{"compound": "orthorhombic ordered CoIn0.125Ga0.125Al0.75", "space_group": "Fmmm", "method": "DFT (PBEsol)", "formation enthalpy [eV atom⁻¹]": -0.5}
{"compound": "Zr4PtAg", "space_group": "P4/mmm", "system": "(110) surface, 9.4 Å film", "method": "DFT (PBEsol)", "DOS near EF (about ±0.2 eV) [states/eV per atom]": 1.127}
{"compound": "rhombohedral copper chromium disulfide (CuCrS2)", "space_group": "R3m", "system": "neutral chromium self-interstitial, 28-atom supercell", "method": "WC", "remark": "doubtful: the moment doesn't fit the electron count, so bands are partly filled on this k-mesh", "total spin magnetic moment of the cell [Bohr magnetons]": 23.64, "maximum spin magnetic moment on a single atom [Bohr magnetons]": 3.230}
{"compound": "monoclinic Sc3Cu4Si4", "space_group": "C2/m", "method": "HSE06 hybrid DFT", "DOS near EF (about ±0.4 eV) [states/eV per atom]": 0.179}
{"compound": "orthorhombic LaTi2AlO6", "space_group": "Pmc21", "system": "neutral aluminum vacancy, 40-atom cell, μi = μi(pure element)", "method": "BEEF-vdW", "remark": "doubtful: it includes the strain energy of another functional's geometry", "ΔEf [eV]": -0.5}
{"compound": "D024 TiPt3", "space_group": "P63/mmc", "system": "substitutional calcium on the platinum site (site 2 of 2), on 1 of 24 sublattice sites", "method": "r²SCAN+SOC", "DOS near EF (about ±0.4 eV) [states/eV per atom]": 0.538}
{"compound": "orthorhombic ordered Mg0.5Zn0.5S", "space_group": "Pna21", "system": "substitutional selenium on the sulfur site (site 2 of 2), on 1 of 16 sublattice sites", "method": "DFT (PBEsol)", "lattice parameter along the a axis [Å]": 6.773, "unit cell dimension b [Å]": 7.839, "lattice parameter c [Å]": 6.348, "average of the 4 shortest interatomic distances from the doping site [Å]": 2.491, "relative change in mean atomic volume [%]": 0.941}
{"compound": "trigonal In2GaAl3As6", "space_group": "P3m1", "method": "HISS", "calculated max. energy gap near EF [eV]": 1.670, "calculated HOMO-LUMO gap [eV]": 1.670}
{"compound": "tetragonal ScFe4P2", "space_group": "P42/mnm", "method": "r²SCAN+rVV10", "DOS near EF (about ±0.4 eV) [states/eV per atom]": 0.558, "near-EF spin polarization [%]": -38.16, "maximum spin magnetic moment on a single atom [Bohr magnetons]": 2.640}
{"compound": "V3Ga2N", "space_group": "P4132", "system": "Cl substituting for N, 1 in 4", "method": "DFT (PBEsol)", "ΔE_sub [eV]": 3.1}
{"compound": "rhombohedral RuCo6", "space_group": "R-3m", "method": "optB86b-vdW", "remark": "doubtful: it includes the strain energy of another functional's geometry", "formation enthalpy [eV atom⁻¹]": 0.1}
{"compound": "trigonal Pt2In3", "space_group": "P-3m1", "system": "substitutional hafnium on the indium site (11-fold site), with 5.56% hafnium", "method": "DFT (PBEsol)", "DOS near EF (about ±0.4 eV) [states/eV per atom]": 0.266}
{"compound": "rhombohedral Y8Sb3Te4S", "space_group": "R-3m", "system": "substitutional germanium on the antimony site, on 1 of 6 sublattice sites", "method": "MS0", "DOS near EF (about ±0.4 eV) [states/eV per atom]": 0.396}
{"compound": "rhombohedral WSTe", "space_group": "R3m", "system": "two-dimensional (2D) nanosheet, number of layers: 1", "method": "DFT-LDA", "remark": "doubtful", "ionisation energy [eV]": 5.9}
{"compound": "(10-10)-oriented hexagonal Zr3CoNi2Al3 surface", "space_group": "P-62m", "system": "17.6 Å slab", "method": "HSE06 hybrid DFT", "remark": "doubtful: it includes the strain energy of another functional's geometry", "surface energy σ [J m-2]": 2.2}
{"compound": "NbNiTe5", "space_group": "P21/m", "method": "r²SCAN+rVV10", "lattice parameter along the a axis [Å]": 3.689, "unit cell dimension b [Å]": 15.10, "lattice parameter c [Å]": 6.934}
{"compound": "(100)-oriented tetragonal HfAsP surface", "space_group": "P4/nmm", "system": "14.3 Å slab", "method": "DFT-LDA", "DOS near EF (about ±0.2 eV) [states/eV per atom]": 0.335}
{"compound": "Cu4SiGeTe6", "space_group": "Cm", "method": "PBEsol+D3(BJ)", "remark": "doubtful: it includes the strain energy of another functional's geometry", "mixing enthalpy with respect to Imm2 Cu2GeTe3 and Imm2 Cu2SiTe3 [meV per atom]": -0.733}
{"compound": "tetragonal RbCl2F", "space_group": "P4/mmm", "system": "neutral interstitial lithium atom, 32-atom supercell", "method": "DFT-LDA", "total spin magnetic moment of the cell [Bohr magnetons]": 1, "maximum spin magnetic moment on a single atom [Bohr magnetons]": 0.442}
{"compound": "trigonal ordered Mg0.25Cd0.75Se0.75Te0.25", "space_group": "P3m1", "system": "substitutional arsenic on the selenium site (site 3 of 3), on 1 of 12 sublattice sites", "method": "r2SCAN meta-GGA", "lattice parameter along the a axis [Å]": 4.363, "lattice parameter c [Å]": 14.43, "average of the 4 shortest interatomic distances from the doping site [Å]": 2.586, "relative change in mean atomic volume [%]": -0.335}
{"compound": "hexagonal NbMoRuC", "space_group": "P-6m2", "method": "HSE06 hybrid DFT", "DOS near EF (about ±0.4 eV) [states/eV per atom]": 0.463}
{"compound": "cristobalite-type germanium dioxide", "space_group": "P41212", "expt.": "GeO2 (rutile, P42/mnm): band gap = 4.68 eV", "method": "HSE06 hybrid DFT", "calculated Eg^dir [eV]": 5.497}
{"compound": "orthorhombic ordered Hf2.5Zr0.5PAs", "space_group": "Amm2", "method": "r2SCAN meta-GGA", "mean bond length at the Zr site for 4-fold coordination [Å]": 2.559}
{"compound": "HfTiNbSi6", "space_group": "Imm2", "system": "(110) surface, 9.1 Å film", "method": "DFT (PBEsol)", "vacuum work function [eV]": 4.0}
{"compound": "TiNbWAl", "space_group": "F-43m", "system": "(110) surface, 9.0 Å film", "method": "PET-OMat-S (machine-learned potential)", "surface energy σ [J m-2]": 2.1}
{"compound": "(010)-oriented monoclinic ordered Hg0.5Zn0.5S0.75Se0.25 surface", "space_group": "Cm", "system": "10.0 Å slab", "method": "HSE06 hybrid DFT", "surface energy σ [J m-2]": 0.2}
{"compound": "cubic Fr2RbBiF6", "space_group": "Fm-3m", "system": "neutral francium-on-rubidium antisite, 40-atom cell, μi = μi(pure element)", "method": "PET-MAD-S 1.6 (machine-learned potential)", "ΔEf [eV]": 1.0}
{"compound": "(110)-oriented tetragonal ZrInSn2 surface", "space_group": "P4/mmm", "system": "5.5 Å slab", "method": "r2SCAN meta-GGA", "average nearest-neighbor distance ⟨dNN⟩ [Å]": 2.995, "slab thickness between the outermost nuclei [Å]": 3.214, "smallest interatomic separation [Å]": 2.883}
{"compound": "(100)-oriented tetragonal Co3Pd surface", "space_group": "I4/mmm", "system": "7.2 Å slab", "method": "r2SCAN meta-GGA", "net magnetic moment μ [Bohr magnetons per atom]": 1.5}
{"compound": "Sr2Zn3Ga4Ge", "space_group": "P-4m2", "system": "neutral O interstitial, 30-atom cell, from the pure elements", "method": "MACE-MPA-0 (machine-learned potential)", "ΔEf [eV]": -3.2}
{"compound": "triclinic Ba3Ag8Ga3", "space_group": "P-1", "system": "substitutional lanthanum on the barium site (17-fold site), on 1 of 6 sublattice sites", "method": "r2SCAN meta-GGA", "ΔE_sub [eV]": -0.6}
{"compound": "triclinic In3Ga4PAs6", "space_group": "P1", "system": "neutral gallium-on-arsenic antisite (site 2 of 6), 28-atom cell, μi = μi(pure element)", "method": "DFT (PBEsol)", "ΔEf [eV]": 1.8}